{"formula": "diamond(111), with one H on each top C atom, after replacing 13.7 H per nm² by F", "case": "0.88 nm² cell", "xc": "r2SCAN+rVV10", "remark": "from a provisional projection", "F-C ICOHP (avg.), added F attached to 1 C [eV]": -11.98, "⟨ICOBI⟩(F–C), added F, CN_C = 1": 0.88}